Calculated properties

compound; symmetry; system; method; remark; result; experiment
TaRb₃S₆; P2₁, monoclinic; -; rev-vdW-DF2; -; formation energy per atom -1.02 eV/atom; -
TiInF₄; Pnma, orthorhombic; -; r2SCAN+U; -; "density 4.07 g/cm3; energy relative to competing phases 15 meV atom⁻¹"; -
RhNbF8; P-1; -; r2SCAN+rVV10; -; formation energy per atom -2.74 eV/atom; -
LaAu3Zn5; Pnma; -; DFT (r2SCAN); -; formation energy per atom -0.46 eV/atom; -
TiSi₂N₄; Pnma, orthorhombic; -; DFT (r2SCAN); -; "density 3.79 g/cm3; E_coh 6.00 eV/atom"; -
Y₃N; P6₃22, hexagonal; -; DFT (r2SCAN); -; volume per atom 23.8 Å³/atom; -
ZrCa₂S₄; Pbam, orthorhombic; (001) face; r2SCAN+rVV10; -; specific surface energy 0.82 J m-2; -
Au2VSb; I4/mmm; -; r2SCAN+rVV10; -; "density 12.78 g/cm3; energy relative to competing phases 171 meV atom⁻¹; E_coh 3.81 eV/atom; total DOS at the Fermi energy 0.73 per eV per atom"; -
Fe₂BiO₅; Pbam, orthorhombic; -; r2SCAN+U; -; volume per atom 12.0 Å³/atom; -
WRh₂O₆; P4₂/mnm, tetragonal; -; hybrid DFT (HSE06); -; "calculated E_g^dir 1.32 eV; bandgap calculated with spin–orbit coupling (SOC) 1.19 eV"; -
HfGaAuO₃; P-1, triclinic; -; DFT (r2SCAN); -; formation energy per atom -2.44 eV/atom; -
ScMnO₃; P-1, triclinic; -; r2SCAN+U; -; calculated band-gap energy 1.98 eV; -
Ba3SrTi2Re2O12; Pn-3m; -; DFT (r2SCAN); -; magnetization M 0.00 μB per atom; -
RhAlBaO₄; Pc, monoclinic; -; DFT (r2SCAN); -; formation energy per atom -2.33 eV/atom; -
AgAs₁₅O₄₀; C2, monoclinic; -; hybrid DFT (HSE06); -; bandgap calculated with spin–orbit coupling (SOC) 2.06 eV; -
TiSn3Sb5; Cmmm; -; r2SCAN+rVV10; -; formation energy per atom -0.10 eV/atom; -
cherepanovite (rhodium monoarsenide); -; -; r2SCAN+rVV10; -; "density 9.56 g/cm3; E_coh 4.98 eV/atom; total DOS at the Fermi energy 0.417 per eV per atom"; density 9.72 g/cm³ (cherepanovite)
Ir₅Ta₃Sc₂; P2/m, monoclinic; -; DFT (r2SCAN); -; volume per atom 16.2 Å³/atom; -
Rh₄CoCa₂B₄; Fmmm, orthorhombic; double counting: fixed, bands: r2scan, kelvin: 600; r2SCAN+DMFT at 600 K with a fixed double counting; -; magnetic-ion contribution to the states at the poorer edge of the DMFT gap (0 if there is no gap or a wide band sets it) 0.00 %; -
K₂Cd₄MnO₁₆ClH₈; P-1, triclinic; -; DFT (r2SCAN); -; "density 3.56 g/cm3; energy relative to competing phases 38 meV atom⁻¹; E_coh 3.46 eV/atom"; -
Ti₃CeBa₂H₃O₆; P6₃/mmc, hexagonal; -; DFT (r2SCAN); -; bulk elastic modulus 123 GPa; -
Fe₂CuGeC₂O₄F₁₂; P-1, triclinic; -; r2SCAN+rVV10; the magnetic order is undecided; magnetization M 0.05 μB per atom; -
alpha-germanium monoselenide; Pnma, orthorhombic; -; hybrid DFT (HSE06); -; calculated band-gap energy 0.35 eV; band gap 1.16 eV (orthorhombic)
Sr2FeRuO6; P21/c; -; r2SCAN+U; -; formation energy per atom -2.29 eV/atom; -